crystal; method; remark; result
pseudomorphic Hf on TiN(111) with 1 ML O in place of the next N layer; rev-vdW-DF2; "the same calculation in r2SCAN+rVV10 missed its lab check on wetting; an idealized termination"; "energy per atom to add ML 1, referenced to strain-free bulk metal (negative if wetting) 0.59 eV; formation energy per atom of monolayer 2 relative to the unstrained bulk metal -0.16 eV; formation energy per atom of monolayer 3 relative to the unstrained bulk metal 0.16 eV; Δγ = (EML/sub − E_sub − N E_bulk)/A 1.22 J m-2; adsorption energy per atom of the first monolayer, free-atom reference (positive = exothermic) 5.89 eV"
Au on Al(110) in pseudomorphic registry; r²SCAN+rVV10; this method missed its lab check on wetting; "energy per atom to add ML 1, referenced to strain-free bulk metal (negative if wetting) -0.64 eV; formation energy per atom of monolayer 2 relative to the unstrained bulk metal 0.25 eV; formation energy per atom of monolayer 3 relative to the unstrained bulk metal 0.02 eV; Δγ = (EML/sub − E_sub − N E_bulk)/A -0.92 J m-2; adsorption energy per atom of the first monolayer, free-atom reference (positive = exothermic) 4.46 eV; E_buried − E_overlayer per film atom, for the first monolayer under the top substrate layer 0.16 eV"
pseudomorphic Ti on Ir(100); r²SCAN+rVV10; this method missed its lab check on wetting; "energy per atom to add ML 1, referenced to strain-free bulk metal (negative if wetting) -1.28 eV; formation energy per atom of monolayer 2 relative to the unstrained bulk metal 0.02 eV; formation energy per atom of monolayer 3 relative to the unstrained bulk metal -0.05 eV; Δγ = (EML/sub − E_sub − N E_bulk)/A -2.79 J m-2; adsorption energy per atom of the first monolayer, free-atom reference (positive = exothermic) 6.16 eV; E_buried − E_overlayer per film atom, for the first monolayer under the top substrate layer -0.81 eV"
W on Rh(111) in pseudomorphic registry; r²SCAN+rVV10; "this method missed its lab check on wetting; the slab's magnetism may be an artefact"; "energy per atom to add ML 1, referenced to strain-free bulk metal (negative if wetting) 0.41 eV; formation energy per atom of monolayer 2 relative to the unstrained bulk metal 0.48 eV; formation energy per atom of monolayer 3 relative to the unstrained bulk metal 0.58 eV; Δγ = (EML/sub − E_sub − N E_bulk)/A 1.07 J m-2; adsorption energy per atom of the first monolayer, free-atom reference (positive = exothermic) 7.94 eV; E_buried − E_overlayer per film atom, for the first monolayer under the top substrate layer -0.95 eV"